Simulation summary

## CdSn₂Te₃ (100) surface (No. 139), 6.6 Å thin film
DFT (PBEsol) results
work function: 4.36 eV

## BaIrAs₂ (100) surface (No. 63), 11.5 Å thin film
HSE06 hybrid DFT results
remark: doubtful: it includes the strain energy of another functional's geometry
surface energy: 0.86 J/m²